Calculated properties

With PET-OMat-S (machine-learned potential), we obtain for TaNbS5 (space group Imma) (at 1.5 GPa) a V/N of 24.5 Å^3/atom.